Calculated properties

1. SiBr3Cl* → SiBr3* + Cl* on Si-terminated ZrSi2(021) (c < a < b): RPBE//rev-vdW-DF2 (remark: DFT didn't follow the whole path; the reactant is unbound in this method, so this means little) barrier height from the adsorbed reactant to the transition state 0.51 eV